{"compound": "Sn(100) in contact with MoB2(10−14)", "method": "r2SCAN+rVV10", "interfacial work of separation [J/m2]": 1.93, "work of adhesion Wad (at most 2γ_metal) [J/m2]": 1.19, "θc [°]": 0, "separation between the metal and substrate slabs [Å]": 2.18}
{"compound": "Cmmm Nb5B6(010) on P4/mbm Mo3B2(100)", "method": "r2SCAN+rVV10", "interfacial work of separation [J/m2]": 5.80, "shortest interfacial contact distance [Å]": 2.48, "Φ(Nb5B6) − Φ(Mo3B2) [eV]": 0.73}
{"compound": "cubic ScPtSb(110) deposited on tetragonal GeO2(110)", "method": "r2SCAN+rVV10", "interfacial work of separation [J/m2]": 1.74, "shortest interfacial contact distance [Å]": 2.03, "interface dipole potential step ΔV [eV]": -1.47}
{"compound": "orthorhombic TiGe2(010) deposited on orthorhombic Si2CN4(100)", "method": "r2SCAN+rVV10", "remark": "this method failed a lab check: work of separation", "interfacial work of separation [J/m2]": 1.03}
{"compound": "monoclinic Pt3Si(11-1) deposited on orthorhombic InSbS3(001)", "method": "r2SCAN+rVV10", "remark": "this method failed a lab check: work of separation", "interfacial work of separation [J/m2]": 1.08}
{"compound": "Pm-3m YbHg(111) on P63/mmc V2AlC(0001)", "method": "r2SCAN+rVV10", "interfacial work of separation [J/m2]": 2.84, "shortest interfacial contact distance [Å]": 2.79, "Φ(YbHg) − Φ(V2AlC) [eV]": -1.04}
{"compound": "Ga(010) on Mg-ended KMgF3(001) (cubic perovskite structure)", "method": "r2SCAN+rVV10", "remark": "this method failed a lab check: a work of adhesion's change between two substrates", "interfacial work of separation [J/m2]": 0.26, "work of adhesion Wad (at most 2γ_metal) [J/m2]": 0.26, "θc [°]": 143}
{"compound": "Cc Cu2SnS3(010) on Fm-3m SrO(100)", "method": "r2SCAN+rVV10", "interfacial work of separation [J/m2]": 0.86, "shortest interfacial contact distance [Å]": 2.00, "interface dipole potential step ΔV [eV]": 1.82}
{"compound": "orthorhombic Ba2ZnBi2(110) deposited on trigonal SrMg2As2(10-11)", "method": "r2SCAN+rVV10", "interfacial work of separation [J/m2]": 0.56, "shortest interfacial contact distance [Å]": 2.82, "interface dipole potential step ΔV [eV]": -0.43}
{"compound": "Al(111) in contact with SrVO3(110)", "method": "r2SCAN+rVV10", "remark": "this method failed its lab check", "interfacial work of separation [J/m2]": 1.27, "work of adhesion Wad (at most 2γ_metal) [J/m2]": 1.27, "θc [°]": 76}
{"compound": "bcc Nb(110) deposited on monoclinic LaTaO4(100)", "method": "r2SCAN+rVV10", "remark": "this method failed a lab check: work of separation", "interfacial work of separation [J/m2]": 1.51}
{"compound": "hexagonal MoS2(0001) deposited on trigonal CaZn2P2(0001)", "method": "r2SCAN+rVV10", "interfacial work of separation [J/m2]": 0.41, "shortest interfacial contact distance [Å]": 2.88, "interface dipole potential step ΔV [eV]": -0.01}
{"compound": "tetragonal CoPt(101) deposited on orthorhombic MgB4(001)", "method": "r2SCAN+rVV10", "remark": "this method failed a lab check: work of separation", "interfacial work of separation [J/m2]": 3.74}
{"compound": "rhombohedral RbNdO2(0001) deposited on rhombohedral Bi2Se3(0001)", "method": "r2SCAN+rVV10", "interfacial work of separation [J/m2]": 0.36, "shortest interfacial contact distance [Å]": 3.50, "interface dipole potential step ΔV [eV]": -2.93}
{"compound": "Cu(111) in contact with Sr-terminated SrHfO3(101)", "method": "r2SCAN+rVV10", "remark": "this method failed a lab check: a work of adhesion's change between two substrates", "interfacial work of separation [J/m2]": 1.02, "work of adhesion Wad (at most 2γ_metal) [J/m2]": 1.02, "θc [°]": 117}
{"compound": "orthorhombic Ta3N5(110) deposited on orthorhombic BaI2(100)", "method": "r2SCAN+rVV10", "interfacial work of separation [J/m2]": 0.56, "shortest interfacial contact distance [Å]": 2.94, "interface dipole potential step ΔV [eV]": 0.03}
{"compound": "hexagonal YB2(11-20) deposited on trigonal Se(10-10)", "method": "r2SCAN+rVV10", "remark": "this method failed a lab check: work of separation", "interfacial work of separation [J/m2]": 2.64}
{"compound": "monoclinic NbTe2(20-1) deposited on trigonal Ti3O(10-11)", "method": "r2SCAN+rVV10", "interfacial work of separation [J/m2]": 2.23, "shortest interfacial contact distance [Å]": 2.60, "Φ(NbTe2) − Φ(Ti3O) [eV]": 1.44}
{"compound": "F-43m SiC(110) on Fm-3m Rb2S(110)", "method": "r2SCAN+rVV10", "interfacial work of separation [J/m2]": 1.02, "shortest interfacial contact distance [Å]": 2.24, "interface dipole potential step ΔV [eV]": 3.25}
{"compound": "Ccce AuSn4(001) on Fd-3m MgCu2(100)", "method": "r2SCAN+rVV10", "interfacial work of separation [J/m2]": 2.08, "shortest interfacial contact distance [Å]": 2.57, "Φ(AuSn4) − Φ(MgCu2) [eV]": -0.02}
{"compound": "P6/mmm BaAg5(10-10) on C2/m NbTe2(10-1)", "method": "r2SCAN+rVV10", "interfacial work of separation [J/m2]": 1.04, "shortest interfacial contact distance [Å]": 2.91, "Φ(BaAg5) − Φ(NbTe2) [eV]": -2.26}
{"compound": "orthorhombic Pd3Te2(010) deposited on fcc Rh(110)", "method": "r2SCAN+rVV10", "interfacial work of separation [J/m2]": 3.47, "shortest interfacial contact distance [Å]": 2.71, "Φ(Pd3Te2) − Φ(Rh) [eV]": 0.12}
{"compound": "tetragonal Pd4S(100) deposited on trigonal Si3N4(10-10)", "method": "r2SCAN+rVV10", "remark": "this method failed a lab check: work of separation", "interfacial work of separation [J/m2]": 2.39}
{"compound": "P6/mmm MgB2(10-11) on Pm-3m YMg(110)", "method": "r2SCAN+rVV10", "interfacial work of separation [J/m2]": 2.44, "shortest interfacial contact distance [Å]": 2.36, "Φ(MgB2) − Φ(YMg) [eV]": -0.09}